Calculated properties

formula  system  theory  remark  result
MFM capacitor at V = 0 (film: Pca21 Hf0.5Zr0.5O2 (001), both electrodes: W (110))  8 cation planes thick, ordered alloy, bcc W strained to fit the film, abrupt single-domain model, polarization counted from cubic fluorite, with V in place of all the outermost cations and 1/2 O added for each outermost cation at its top interface, polarized toward the top interface, at the interface that the polarization points toward  r2SCAN+rVV10  not checked against measurements; the film reconstructed here  distance from the film's outermost cations to the electrode's first plane 2.36 Å; buckling of the electrode's first plane 0.42 Å; Bader charge of the nearer half of the electrode 5.34 e/nm²; mean Bader charge of the film's outermost O -1.13 e; greatest height of the film's O beyond its outermost cations 1.24 Å
shorted capacitor of wurtzite Al0.67Sc0.33N (0001) between a platinum (111) bottom electrode and a gold (111) top electrode  8 cation planes thick, ordered alloy with zigzag chains of the rarer cation, fcc Pt and fcc Au strained to fit the film, abrupt single-domain model, polarized toward the top interface, at the interface that the polarization points toward  r2SCAN+rVV10  not checked against measurements  distance from the film's outermost cations to the electrode's first plane 2.53 Å; buckling of the electrode's first plane 0.16 Å; Bader charge of the nearer half of the electrode -4.78 e/nm²; mean Bader charge of the film's outermost N -2.22 e; greatest height of the film's N beyond its outermost cations -0.50 Å
polar orthorhombic Hf0.5Zr0.5O2(111) thin film (space group Pca2_1) with platinum (111) top and bottom electrodes shorted together  6 cation planes thick, ordered alloy, fcc Pt strained to fit the film, abrupt single-domain model, polarization counted from cubic fluorite, with La in place of all the outermost cations and 1/2 O removed for each outermost cation at its top interface, polarized toward the top interface, at the interface that the polarization points toward  r2SCAN+rVV10  not checked against measurements; an electrode reconstructed  distance from the film's outermost cations to the electrode's first plane 2.96 Å; buckling of the electrode's first plane 0.38 Å; Bader charge of the nearer half of the electrode -2.12 e/nm²; mean Bader charge of the film's outermost O -1.17 e; greatest height of the film's O beyond its outermost cations 1.00 Å
shorted thin-film capacitor of wurtzite-structured Al0.67Sc0.33N(0001) with Ti-terminated TiN(111) as top and bottom electrodes  8 cation planes thick, ordered alloy with zigzag chains of the rarer cation, rock-salt TiN strained to fit the film, abrupt single-domain model, with Mo in place of the metal of the electrode's first plane at its top interface, polarized away from the top interface, at the interface that the polarization points toward  r2SCAN+rVV10  not checked against measurements; the electrode is strained by up to 5.6%; an electrode reconstructed  distance from the film's outermost cations to the electrode's first plane 2.57 Å; buckling of the electrode's first plane 0.27 Å; Bader charge of the nearer half of the electrode 0.30 e/nm²; mean Bader charge of the film's outermost N -2.23 e; greatest height of the film's N beyond its outermost cations -0.50 Å
wurtzite Al0.67Sc0.33N(0001) film sandwiched between two Pt(111) electrodes under short-circuit boundary conditions  8 cation planes thick, ordered alloy with zigzag chains of the rarer cation, fcc Pt strained to fit the film, abrupt single-domain model, with Nb in place of the metal of the electrode's first plane at its top interface, polarized toward the top interface, at the interface that the polarization points toward  r2SCAN+rVV10  not checked against measurements; an electrode reconstructed  distance from the film's outermost cations to the electrode's first plane 2.71 Å; buckling of the electrode's first plane 0.29 Å; Bader charge of the nearer half of the electrode -1.76 e/nm²; mean Bader charge of the film's outermost N -2.23 e; greatest height of the film's N beyond its outermost cations -0.49 Å
a shorted capacitor of polar (Pca21) ZrO2 (001) between W(110) electrodes  8 cation planes thick, bcc W strained to fit the film, abrupt single-domain model, polarization counted from cubic fluorite, with 1/2 H added for each outermost cation at its top interface, polarized away from the top interface, at the interface that the polarization points away from  r2SCAN+rVV10  not checked against measurements  distance from the film's outermost cations to the electrode's first plane 2.82 Å; buckling of the electrode's first plane 0.24 Å; Bader charge of the nearer half of the electrode 4.57 e/nm²; mean Bader charge of the film's outermost H -0.47 e; mean Bader charge of the film's outermost O -1.25 e; greatest height of the film's H beyond its outermost cations 1.69 Å
tetragonal P4mm PbTiO3 (001) grown on a SrO-terminated SrRuO3(001) bottom electrode and capped with an Au(001) top electrode, in short circuit  17 cation planes thick, ending in TiO2, cubic perovskite SrRuO3 and fcc Au strained to fit the film, abrupt single-domain model, polarized away from the top interface, reached by spontaneous reversal from the opposite polarity, at the interface that the polarization points away from  r2SCAN+rVV10  not checked against measurements; the top electrode is strained by up to 5.7%  distance from the film's outermost cations to the electrode's first plane 2.56 Å; buckling of the electrode's first plane 0.00 Å; Bader charge of the nearer half of the electrode 1.40 e/nm²; mean Bader charge of the film's outermost O -1.16 e; greatest height of the film's O beyond its outermost cations 0.25 Å
shorted capacitor of polar (Pca21) Hf0.5Zr0.5O2 (001) on Ti-ended TiN(111) and under Ir(111)  8 cation planes thick, ordered alloy, rock-salt TiN and fcc Ir strained to fit the film, abrupt single-domain model, polarization counted from cubic fluorite, polarized toward the top interface, at the interface that the polarization points away from  r2SCAN+rVV10  not checked against measurements; the top electrode is strained by up to 6.9%  distance from the film's outermost cations to the electrode's first plane 2.82 Å; buckling of the electrode's first plane 0.13 Å; Bader charge of the nearer half of the electrode 6.23 e/nm²; mean Bader charge of the film's outermost O -1.40 e; greatest height of the film's O beyond its outermost cations 1.72 Å
slab of hexagonal wurtzite Al0.86Sc0.14N(0001) in contact on both sides with the (0001) surface of short-circuited titanium electrodes  8 cation planes thick, ordered alloy with zigzag chains of the rarer cation, hcp Ti strained to fit the film, single domain, at the interface that the polarization points away from  r2SCAN+rVV10  not checked against measurements; an interface reacted  distance from the film's outermost cations to the electrode's first plane 2.30 Å; buckling of the electrode's first plane 0.44 Å; Bader charge of the nearer half of the electrode 12.33 e/nm²; mean Bader charge of the film's outermost N -2.16 e; greatest height of the film's N beyond its outermost cations 3.59 Å
ferroelectric o-phase (Pca21) HfO2 (001) layer between two grounded Ti-terminated TiN (111) contacts  8 cation planes thick, rock-salt TiN strained to fit the film, abrupt single-domain model, polarization counted from cubic fluorite, with 1 O removed for each outermost cation at its top interface, polarized toward the top interface, at the interface that the polarization points toward  r2SCAN+rVV10  not checked against measurements; the film reconstructed here  distance from the film's outermost cations to the electrode's first plane 2.51 Å; buckling of the electrode's first plane 0.15 Å; Bader charge of the nearer half of the electrode 1.10 e/nm²
short-circuited CoSi2(001)/Hf0.5Zr0.5O2(001)/CoSi2(001) capacitor with a ferroelectric Pca2_1 film and Si-terminated electrodes  8 cation planes thick, ordered alloy, fluorite-type CoSi2 strained to fit the film, abrupt single-domain model, polarization counted from cubic fluorite, with 1/2 O removed and 1/2 N added for each outermost cation at its top interface, polarized toward the top interface, at the interface that the polarization points away from  r2SCAN+rVV10  not checked against measurements; the electrode is strained by up to 5.1%  distance from the film's outermost cations to the electrode's first plane 2.87 Å; buckling of the electrode's first plane 0.08 Å; Bader charge of the nearer half of the electrode 4.25 e/nm²; mean Bader charge of the film's outermost O -1.50 e; greatest height of the film's O beyond its outermost cations 1.24 Å
MFM capacitor at V = 0 (film: Pca21 ZrO2 (111), both electrodes: Ru (0001))  6 cation planes thick, hcp Ru strained to fit the film, abrupt single-domain model, polarization counted from cubic fluorite, with 1/2 O removed and 1/2 N added for each outermost cation at its top interface, polarized away from the top interface, at the interface that the polarization points away from  r2SCAN+rVV10  not checked against measurements  distance from the film's outermost cations to the electrode's first plane 2.76 Å; buckling of the electrode's first plane 0.21 Å; Bader charge of the nearer half of the electrode 2.19 e/nm²; mean Bader charge of the film's outermost N -1.29 e; mean Bader charge of the film's outermost O -1.29 e; greatest height of the film's N beyond its outermost cations 1.47 Å
wurtzite Zn0.67Mg0.33O(0001) film sandwiched between two Ta(110) electrodes under short-circuit boundary conditions  8 cation planes thick, ordered alloy with zigzag chains of the rarer cation, bcc Ta strained to fit the film, single domain, at the interface that the polarization points away from  r2SCAN+rVV10  not checked against measurements; an interface reacted  distance from the film's outermost cations to the electrode's first plane 2.41 Å; buckling of the electrode's first plane 0.31 Å; Bader charge of the nearer half of the electrode 9.20 e/nm²; mean Bader charge of the film's outermost O -1.37 e; greatest height of the film's O beyond its outermost cations 2.68 Å
ferroelectric o-phase (Pca21) Hf0.5Zr0.5O2 (001) layer between two grounded Ta-terminated TaN (111) contacts  8 cation planes thick, ordered alloy, rock-salt TaN strained to fit the film, abrupt single-domain model, polarization counted from cubic fluorite, with 1/2 O removed and 1/2 F added for each outermost cation at its top interface, polarized away from the top interface, at the interface that the polarization points away from  r2SCAN+rVV10  not checked against measurements  distance from the film's outermost cations to the electrode's first plane 2.92 Å; buckling of the electrode's first plane 0.69 Å; Bader charge of the nearer half of the electrode 2.76 e/nm²; mean Bader charge of the film's outermost F -0.80 e; mean Bader charge of the film's outermost O -1.36 e; greatest height of the film's F beyond its outermost cations 1.72 Å
RuO2(100)(O-terminated)/ZrO2(001)/RuO2(100)(O-terminated) supercell in short circuit, with ZrO2 in the monoclinic P21/c phase  8 cation planes thick, clamped to the polar phase's lattice, twofold axis a along the polar phase's long axis, rutile RuO2 strained to fit the film, abrupt single-domain model, at the narrower of its two interfaces  r2SCAN+rVV10  not checked against measurements; an electrode reconstructed; the film reconstructed here  distance from the film's outermost cations to the electrode's first plane 1.79 Å; buckling of the electrode's first plane 0.80 Å; Bader charge of the nearer half of the electrode -1.26 e/nm²; mean Bader charge of the film's outermost O -1.16 e; greatest height of the film's O beyond its outermost cations 1.44 Å
MFM capacitor at V = 0 (film: Pca21 Hf0.5Zr0.5O2 (001), both electrodes: Au (110))  8 cation planes thick, ordered alloy, fcc Au strained to fit the film, abrupt single-domain model, polarization counted from cubic fluorite, at the interface that the polarization points toward  r2SCAN+rVV10  not checked against measurements; the electrode is strained by up to 6.0%; an electrode reconstructed  distance from the film's outermost cations to the electrode's first plane 2.57 Å; buckling of the electrode's first plane 0.35 Å; Bader charge of the nearer half of the electrode -2.29 e/nm²; mean Bader charge of the film's outermost O -1.26 e; greatest height of the film's O beyond its outermost cations 0.41 Å
shorted thin-film capacitor of wurtzite-structured Al0.86B0.14N(0001) with N-terminated NbN(111) as top and bottom electrodes  8 cation planes thick, ordered alloy with zigzag chains of the rarer cation, rock-salt NbN strained to fit the film, single domain, at the interface that the polarization points toward  r2SCAN+rVV10  not checked against measurements; an electrode reconstructed; an interface reacted; the film reconstructed here  distance from the film's outermost cations to the electrode's first plane 1.66 Å; buckling of the electrode's first plane 0.24 Å; Bader charge of the nearer half of the electrode -7.83 e/nm²; mean Bader charge of the film's outermost N -2.20 e; greatest height of the film's N beyond its outermost cations 0.39 Å
ferroelectric o-phase (Pca21) Hf0.5Zr0.5O2 (001) layer between two grounded Ti-terminated TiN (111) contacts  8 cation planes thick, ordered alloy, rock-salt TiN strained to fit the film, abrupt single-domain model, polarization counted from cubic fluorite, with 1/2 H added for each outermost cation at its top interface, polarized away from the top interface, at the interface that the polarization points away from  r2SCAN+rVV10  not checked against measurements; the film became distorted at an interface  distance from the film's outermost cations to the electrode's first plane 2.78 Å; buckling of the electrode's first plane 0.24 Å; Bader charge of the nearer half of the electrode 7.97 e/nm²; mean Bader charge of the film's outermost H -0.78 e; mean Bader charge of the film's outermost O -1.40 e; greatest height of the film's H beyond its outermost cations 1.75 Å
a shorted capacitor of polar (Pca21) Hf0.5Zr0.5O2 (111) between Ir(111) electrodes  6 cation planes thick, ordered alloy, fcc Ir strained to fit the film, abrupt single-domain model, polarization counted from cubic fluorite, with 1/2 O removed and 1/2 F added for each outermost cation at its top interface, polarized away from the top interface, at the interface that the polarization points away from  r2SCAN+rVV10  not checked against measurements  distance from the film's outermost cations to the electrode's first plane 2.95 Å; buckling of the electrode's first plane 0.19 Å; Bader charge of the nearer half of the electrode -0.94 e/nm²; mean Bader charge of the film's outermost F -0.79 e; mean Bader charge of the film's outermost O -1.23 e; greatest height of the film's F beyond its outermost cations 0.94 Å
ferroelectric o-phase (Pca21) ZrO2 (001) layer between two grounded Ti-terminated TiN (111) contacts  8 cation planes thick, rock-salt TiN strained to fit the film, abrupt single-domain model, polarization counted from cubic fluorite, with 1/2 O removed and 1/2 F added for each outermost cation at its top interface, polarized away from the top interface, at the interface that the polarization points away from  r2SCAN+rVV10  not checked against measurements  distance from the film's outermost cations to the electrode's first plane 2.87 Å; buckling of the electrode's first plane 0.12 Å; Bader charge of the nearer half of the electrode 4.40 e/nm²; mean Bader charge of the film's outermost F -0.85 e; mean Bader charge of the film's outermost O -1.41 e; greatest height of the film's F beyond its outermost cations 1.49 Å
a shorted capacitor of tetragonal (P4mm) PbTiO3 (001) between Ir(001) electrodes  16 cation planes thick, ending in TiO2 below and PbO above, fcc Ir strained to fit the film, abrupt single-domain model, polarized toward the top interface, at the interface that the polarization points toward  r2SCAN+rVV10  not checked against measurements  distance from the film's outermost cations to the electrode's first plane 2.69 Å; buckling of the electrode's first plane 0.04 Å; Bader charge of the nearer half of the electrode -1.92 e/nm²; mean Bader charge of the film's outermost O -1.15 e; greatest height of the film's O beyond its outermost cations -0.54 Å
a shorted capacitor of wurtzite Al0.67Sc0.33N (0001) between Ru(0001) electrodes  8 cation planes thick, ordered alloy with zigzag chains of the rarer cation, hcp Ru strained to fit the film, abrupt single-domain model, with 1/3 N added for each outermost cation at its top interface, polarized away from the top interface, at the interface that the polarization points away from  r2SCAN+rVV10  not checked against measurements  distance from the film's outermost cations to the electrode's first plane 2.79 Å; buckling of the electrode's first plane 0.23 Å; Bader charge of the nearer half of the electrode 4.36 e/nm²; mean Bader charge of the film's outermost N -1.63 e; greatest height of the film's N beyond its outermost cations 2.04 Å
MFM capacitor at V = 0 (film: Pca21 Hf0.5Zr0.5O2 (001), both electrodes: Mo (110))  8 cation planes thick, ordered alloy, bcc Mo strained to fit the film, abrupt single-domain model, polarization counted from cubic fluorite, with V in place of all the outermost cations and 1/2 O added for each outermost cation at its top interface, polarized toward the top interface, at the interface that the polarization points away from  r2SCAN+rVV10  not checked against measurements  distance from the film's outermost cations to the electrode's first plane 2.81 Å; buckling of the electrode's first plane 0.27 Å; Bader charge of the nearer half of the electrode 3.17 e/nm²; mean Bader charge of the film's outermost O -1.24 e; greatest height of the film's O beyond its outermost cations 1.49 Å